gaseous LaCp2H⁻, doublet, anion of: bis(cyclopentadienyl)hydridolanthanum; ωB97X-D3(BJ); Hirshfeld partial charge on lanthanum 0.15 e; net charge on each Cp ligand from Hirshfeld population analysis -0.43 e; Hirshfeld charge on the terminal H atom bonded to the central La -0.30 e; La Hirshfeld spin population 0.80; Hirshfeld spin population on each cyclopentadienyl ligand 0.10; Hirshfeld ρs of the terminal H at the central La 0.00
gaseous LaEt2(OH), name: diethyl(hydroxo)lanthanum; ωB97X-D3(BJ); Hirshfeld partial charge on lanthanum 0.85 e; Hirshfeld charge on each ethyl group -0.25 e; OH group charge (Hirshfeld) -0.36 e
gaseous LaPhCl2, name: dichloro(phenyl)lanthanum; ωB97X-D3(BJ); Hirshfeld partial charge on lanthanum 0.89 e; Hirshfeld charge on the phenyl ligand -0.20 e; Hirshfeld atomic charge of each Cl -0.34 e